N2H4(ads) on a-InGaZnO4, OH site density 6.9 /nm², coverage 0.86 per nm², intact | r2SCAN+rVV10 (remark: one small patch, and a learned potential made the glass; the surface is metastable, as it has a lower form) | Bader charge on the adsorbate (net, positive for electron loss): 0.09 e | vacuum level shift upon adsorption: 0.02 eV
C2H4 on chlorinated rutile TiO2(110) (2.6 terminal Cl and 2.6 bridging Cl per nm²), coverage 0.87 per nm², intact | r2SCAN+rVV10 | Bader charge on the adsorbate (net, positive for electron loss): 0.05 e | vacuum level shift upon adsorption: -0.16 eV
MoCl2* on I-precovered Mo(110), 6.2 I nm⁻², 1.12 nm² cell | rev-vdW-DF2 | Bader charge on the adsorbate (net): -0.40 e | adsorbate-induced work function change: 0.72 eV | wavenumber of the stiffest harmonic adsorbate mode: 301 cm⁻¹
Ti(cyclo[CCHCHCHCH]) adsorbed on N/Ti-terminated TiN(100) | rev-vdW-DF2 | Bader charge on the adsorbate (net): 0.02 e | ΔΦ_ads at an area of 1.07 nm² per adsorbate: 0.30 eV | wavenumber of the stiffest harmonic adsorbate mode: 3122 cm⁻¹
SOCl2 adsorbed on hydroxylated m-ZrO2(-111), 4.5 bridging OH nm⁻², coverage 0.75 per nm², intact | r2SCAN+rVV10 (remark: at best metastable, as a reacted form is lower in r2SCAN+rVV10) | Bader charge on the adsorbate (net, positive for electron loss): -0.11 e | vacuum level shift upon adsorption: 0.16 eV
cyclo[CH2CH2CH2CHCHCH] adsorbed on Rh(111) | rev-vdW-DF2 | Bader charge on the adsorbate (net): -0.04 e | ΔΦ_ads at an area of 1.01 nm² per adsorbate: -1.04 eV | wavenumber of the stiffest harmonic adsorbate mode: 2994 cm⁻¹
IrI adsorbed on Al/Ir-terminated IrAl(110) | rev-vdW-DF2 | Bader charge on the adsorbate (net): -1.18 e | ΔΦ_ads at an area of 1.02 nm² per adsorbate: 0.16 eV | wavenumber of the stiffest harmonic adsorbate mode: 225 cm⁻¹
BMe3 adsorbed on bare cubic TaN(100), distorted, coverage 0.65 per nm², intact | r2SCAN+rVV10 (remark: the thin slab distorts; the surface is metastable, as it has a lower form) | Bader charge on the adsorbate (net, positive for electron loss): -0.03 e | work function shift upon adsorption: 0.06 eV
HfCp(NMe2)3 adsorbed on amorphous SiO2 with 2.1 OSiMe3 and 2.1 OH per nm², coverage 0.69 per nm², intact | r2SCAN+rVV10 (remark: one small patch, and a learned potential made the glass; the surface is metastable, as it has a lower form) | Bader charge on the adsorbate (net, positive for electron loss): 0.01 e | vacuum level shift upon adsorption: 0.06 eV
Hf(NEtMe)4 adsorbed on Si(111), with one H on each top Si atom, coverage 0.65 per nm², intact | r2SCAN+rVV10 | Bader charge on the adsorbate (net, positive for electron loss): -0.01 e | vacuum level shift upon adsorption: -0.12 eV
Ti(OiPr)4 adsorbed on bare bixbyite In2O3(111), coverage 0.56 per nm², intact | r2SCAN+rVV10 | Bader charge on the adsorbate (net, positive for electron loss): 0.01 e | vacuum level shift upon adsorption: -1.07 eV
Co adatom on Cl-precovered, Si-terminated CoSi2(111) (8.1 Cl/nm²), 1.12 nm² cell | rev-vdW-DF2 (remark: the surface itself rearranges) | Bader charge on the adsorbate (net): 0.22 e | adsorbate-induced work function change: -0.23 eV | wavenumber of the stiffest harmonic adsorbate mode: 215 cm⁻¹